DFT results

DFT (LDA) gives a neutral Ta monovacancy (V$_{Ta}$) (site 2 of 4) in Ta$_5$NbN$_6$ (Cm) (24-atom cell) an average DOS within approximately ±0.4 eV of the Fermi level of 0.248 states/eV per atom.